formula  case  functional  remark  thermodynamically stable charge state for all Fermi levels in the gap of amorphous InGa3Zn2O8 [e]
Ga_Hf point defect close to the interface of amorphous HfO2 on amorphous InGa3Zn2O8  within a-HfO2, 2.6 Å beyond interface 2, first shell of 6 O  HISS  one site in one model; shallow levels aren't counted  -1
Ga_i near the a-Al2O3/a-InGa3Zn2O8 interface  5.2 Å from interface 2 in a-Al2O3, bonded to 4 O for q = +3 and to 1 O for q = +1  DFT-r2SCAN  one site in one model; shallow levels aren't counted  3